First-principles data

Formula & Case & Theory & Normal kinetic energy of the Ge atom at 283.16 fs [eV] \\
\hline
(100)-oriented Ge slab with a 2×1 reconstruction and every dimer atom singly terminated by Cl & recoil ejection of Ge from the surface, Ge given 10.42 eV along the outward surface normal, 4 Ge-Ge bonds to the rest of the surface, Δz = 3.28 Å below the highest atom, 1.28 nm² cell, 0 K, single run & r2SCAN molecular dynamics & 0.37 \\